Computed values

Task: estimate the r²SCAN+rVV10 result for a vacuum-separated HfO2 (111) slab containing 6 cation planes and constructed from the non-centrosymmetric orthorhombic structure (space group Pca2_1) (polar axis along c, 1×2 cell of 90 Å² with 2 Al on Hf sites in the middle layers, 1 O vacancy, and 2 each of OH⁻ added on the positive face and H⁺ on the negative face) (remark: not checked against measurements).
Answer: effective coordination number averaged over Al sites 5.1, average Al bond length 1.922 Å, average Bader charge on the aluminum atoms 2.51 e, Al–Al NN distance 3.90 Å, d_min(Al–V_O) 2.47 Å and mean bond-vector change far from the dopant atoms 0.02 Å